DFT results

Formula & Space group & Method & Formation energy per atom [eV per atom] & measured \\
\hline
V-phase Ti₄Ni₄Si₇ & - & r2SCAN & -0.72 & - \\
cubic Ca₆MoO₈ & Fm-3m & r2SCAN+rVV10 & -3.04 & - \\
hexagonal Ni₃Rh & P6₃/mmc & r2SCAN & 0.02 & - \\
tetragonal Ta₂VO₆ & P4₂/mnm & r2SCAN+U & -3.03 & - \\
Cu4Mo5O17 & P-1 & r2SCAN+U+rVV10 & -1.59 & - \\
Cu2HgSiS4 & Pmn21 & r2SCAN & -0.49 & - \\
orthorhombic Sr₂Ni₈P & Amm2 & r2SCAN & -0.18 & - \\
tetragonal Mn₂ZnGa & P4/mmm & r2SCAN & -0.19 & - \\
cubic V₃Fe & Fm-3m & r2SCAN & -0.06 & - \\
KSrBr3 & R-3 & r2SCAN+rVV10 & -2.22 & - \\
Magnéli phase V₅O₉ & - & HSE06 & -2.65 & formation enthalpy -3380.4 kJ/mol, or -2.5025 eV/atom (298 K) \\
orthorhombic CdAsP & I2₁2₁2₁ & HSEsol & -0.12 & - \\
orthorhombic CaPtGe₂ & Immm & r2SCAN & -0.79 & - \\
Ge7SiTe8 & Fm-3m & r2SCAN+rVV10 & 0.01 & - \\
TbTiGe & I4/mmm & r2SCAN & -0.81 & - \\
tetragonal MgGa₂SnN₄ & I-42m & r2SCAN & -0.53 & - \\
monoclinic KMn₃O₆ & C2/m & r2SCAN+U & -1.97 & - \\
Al7BN8 & Cm & r2SCAN & -1.46 & - \\
orthorhombic Au₂TiAl & Pmmn & r2SCAN & -0.46 & - \\
hexagonal LaNiSb & P6₃/mmc & LDA & -0.89 & - \\
tetragonal KAgSe & P4/nmm & r2SCAN+rVV10 & -0.80 & - \\
Co3Pt2 & Fdd2 & r2SCAN & -0.03 & - \\
B1 SrS & - & r2SCAN+rVV10 & -2.49 & formation enthalpy -472.4 kJ/mol, or -2.448 eV/atom (298 K) \\
monoclinic Al₃AsSe₃ & Cm & r2SCAN+rVV10 & -0.87 & - \\
tetragonal PbZrO₄ & I4₁/a & r2SCAN & -2.31 & - \\
monoclinic CrTiO₄ & P2₁/c & r2SCAN & -2.72 & - \\
orthorhombic NbVCr & Imma & r2SCAN & -0.01 & - \\
trigonal PbTi₂O₆ & P-31m & r2SCAN & -2.52 & - \\
monoclinic Li₃Fe₃OF₇ & Cc & r2SCAN & -2.50 & - \\
trigonal Mg₃Te₂S & P3m1 & r2SCAN+rVV10 & -1.17 & - \\
rhombohedral BaPtF₆ & R-3 & r2SCAN & -2.68 & - \\
monoclinic YZr₅N₆ & C2/m & r2SCAN & -1.94 & - \\